| crystal | symmetry | system | measured | method | result |
|---|---|---|---|---|---|
| C₃Ge₂Si₄Sn | R3m | at 4 GPa | - | DFT-LDA | lattice constant a 3.411 Å; lattice constant c 43.33 Å; density 4.706 g/cm³; mean distance to the nearest neighbour 2.000 Å; shortest distance from Si to its first shell of neighbours 1.847 Å; longest distance from Si to its first shell of neighbours 2.297 Å |
| Pb2ZrHfO6 | Pmm2 | +1% biaxial strain in the (001) plane | - | r2SCAN meta-GGA | lattice constant a 4.165 Å; lattice constant b 8.335 Å; lattice constant c 4.189 Å; density 8.906 g/cm³; mean distance to the nearest neighbour 2.143 Å; shortest distance from Zr to its first shell of neighbours 1.982 Å |
| CsCl-type BrTl | - | - | a = 3.97 Å (CsCl type, 298 K), density = 7.56 g/cm³ (cubic, 298 K) | DFT (PBE) | lattice constant a 4.052 Å; density 7.096 g/cm³; mean distance to the nearest neighbour 3.509 Å |
| Co₃Ni₂Pd₂ | R3m | -0.8% (0001) biaxial strain | - | DFT (PBE) | lattice constant a 2.595 Å; lattice constant c 44.10 Å; density 9.823 g/cm³; mean distance to the nearest neighbour 2.521 Å; shortest distance from Pd to its first shell of neighbours 2.595 Å; longest distance from Pd to its first shell of neighbours 2.669 Å |
| B₆CoFe₂Ni₃ | Amm2 | -0.75% (010) biaxial strain | - | DFT (PBEsol) | lattice constant a 2.975 Å; lattice constant b 8.627 Å; lattice constant c 7.208 Å; density 7.390 g/cm³; mean distance to the nearest neighbour 1.934 Å; shortest distance from Co to its first shell of neighbours 2.068 Å |
| ordered ZnS₀.₆₂₅Se₀.₃₇₅ | P3m1 | - | - | DFT (PBEsol) | lattice constant a 3.861 Å; lattice constant c 25.27 Å; density 4.683 g/cm³; mean distance to the nearest neighbour 2.345 Å; shortest distance from S to its first shell of neighbours 2.313 Å; longest distance from S to its first shell of neighbours 2.346 Å |
| ordered Ge₀.₂₅Si₀.₇₅ | Cm | -2% (001) biaxial strain | - | DFT (PBEsol) | lattice constant a 19.78 Å; lattice constant b 3.812 Å; lattice constant c 6.770 Å; density 3.236 g/cm³; mean distance to the nearest neighbour 2.338 Å; shortest distance from Si to its first shell of neighbours 2.322 Å |
| CHfSiV | R3m | at 10 GPa | - | DFT (PBEsol) | lattice constant a 3.031 Å; lattice constant c 19.16 Å; density 8.808 g/cm³; mean distance to the nearest neighbour 2.202 Å; shortest distance from Si to its first shell of neighbours 2.553 Å; longest distance from Si to its first shell of neighbours 3.031 Å |